Computed values

formula; symmetry; case; method; remark; result
monoclinic Ca2CN2BrI; Cm, No. 8; -; DFT-r2SCAN; doubtful: two programs disagree under PBEsol; lattice parameter c 8.951 Å
rhombohedral MgMn6Se5Te2; R3m, No. 160; -; MACE-MPA-0 (machine-learned potential); not the ground state; "Voigt–Reuss–Hill shear modulus 14.44 GPa; modulus of elasticity (Hill average) 38.72 GPa; second-order elastic constant C11 66.63 GPa; second-order elastic constant C12 33.40 GPa; second-order elastic constant C13 26.64 GPa; second-order elastic constant C33 59.72 GPa"
rhombohedral Hf3Al2B4; R32, No. 155; -1.6% uniaxial deformation along [1-100]; DFT-r2SCAN; -; theoretical electronic band gap 0.00 eV
hexagonal Fe3GaSi2; P6/mmm, No. 191; +1.6% biaxial strain parallel to (0001); AM05; -; "density of states N(E) averaged over approximately EF ± 0.4 eV 0.584 states/eV per atom; max. atomic spin moment ms 1.547 μB"
tetragonal V4GaSi; P4/mmm, No. 123; -; SCAN; doubtful: it includes the strain energy of another functional's geometry; heat of formation -0.36 eV/atom
monoclinic CaMgRb2I6; Pm, No. 6; -; DFT-HSE06; -; theoretical smallest valence-to-conduction band gap at the same k-point 3.918 eV
hexagonal SrZn5; P6/mmm, No. 191; -; DFT (LDA); -; heat of formation -0.21 eV/atom
GaAl4P5; R3m; -; DFT-r2SCAN; -; harmonic mean of the directional hole effective masses 0.338 m_e
tetragonal KAlSe2; I-42d, No. 122; -; DFT-r2SCAN; -; "softest optical mode frequency at q = 0 (negative if unstable) 52.54 cm⁻¹; average high-frequency dielectric constant 4.239; static refractive index n(0) averaged over directions 2.059; optical birefringence (extraordinary minus ordinary) -0.064"
orthorhombic ordered CdS0.75Se0.25; Amm2, No. 38; -; DFT-r2SCAN; -; "softest optical mode frequency at q = 0 (negative if unstable) 36.61 cm⁻¹; κl,avg (300 K) 8.863 W m-1 K-1; mean κ_lat of the monoisotopic crystal at T = 300 K 9.117 W m-1 K-1"
tetragonal VPd; P4/mmm, No. 123; -; DFT-PBEsol; -; "softest optical mode frequency at q = 0 (negative if unstable) 169.3 cm⁻¹; phonon-limited in-plane resistivity ρab at 300 K 17.67 μΩ-cm; phonon-limited resistivity along the c axis at 300 K 13.62 μΩ-cm; electron-phonon coupling constant λ 0.405; electronic mean free path ℓ at 300 K 5.049 nm"
orthorhombic Ba2CuPdGe6; Amm2, No. 38; -; MACE-MPA-0 (machine-learned potential); -; bulk modulus B0 60 GPa
hexagonal HfZrCSe; P6_3mc, No. 186; -; OFR2; -; heat of formation -1.36 eV/atom
SrCaLi2Sn2; P-3m1; -; DFT-HSE06; -; softest optical mode frequency at q = 0 (negative if unstable) 66.48 cm⁻¹
rhombohedral InScSeTe2; R-3m, No. 166; -; r2SCAN+rVV10; without LO-TO splitting; highest-frequency Γ mode without LO–TO splitting 255 cm⁻¹
Cs2CaBrClI2; Immm; -; DFT (LDA); doubtful: it includes the strain energy of another functional's geometry; mixing energy relative to Cs2CaCl2I2 and Cs2CaBr2I2 in the I4/mmm structure 1.290 meV atom⁻¹
tetragonal AgInSnTe4; I-4, No. 82; -; DFT-PBEsol; -; "softest optical mode frequency at q = 0 (negative if unstable) 41.33 cm⁻¹; κl,avg (300 K) 1.573 W m-1 K-1; lattice thermal conductivity κ⊥ (normal to c) at 300 K 1.596 W m-1 K-1; κph ∥ c at 300 K 1.527 W m-1 K-1; mean κ_lat of the monoisotopic crystal at T = 300 K 1.589 W m-1 K-1"
tetragonal ScAu2Sb; I4/mmm, No. 139; -; PET-MAD-S 1.6 (machine-learned potential); without LO-TO splitting; highest-frequency Γ mode without LO–TO splitting 213 cm⁻¹
orthorhombic SrCaHgF6; Imm2, No. 44; -; DFT (LDA); -; "Voigt–Reuss–Hill shear modulus 34.05 GPa; modulus of elasticity (Hill average) 91.79 GPa; Γ-point frequency of the computational cell's topmost phonon branch 378.0 cm⁻¹; νH 0.348; vL (polycrystal) 4.983 km/s; S-wave velocity of the polycrystalline material 2.405 km/s"
Au2ZnSiS4; Pmn21; -1.2% biaxial strain in the (001) plane; DFT-PBEsol; -; softest optical mode frequency at q = 0 (negative if unstable) -32.32 cm⁻¹
tetragonal Ir5Cd; P4/mmm, No. 123; -; PET-OMat-S (machine-learned potential); -; heat of formation 0.08 eV/atom
Hg3NBr3; Pm; -; DFT-r2SCAN; -; effective mass of electrons 0.18 m_e
orthorhombic Ti3Nb; Amm2, No. 38; -; SCAN; -; "density of states N(E) averaged over approximately EF ± 0.2 eV 1.591 states/eV per atom; average band velocity magnitude at EF 2.638 10⁵ m/s"
monoclinic Zn2Cd4Te5Se; Cm, No. 8; -; GW (G0W0 from HSE06); -; theoretical electronic band gap 1.80 eV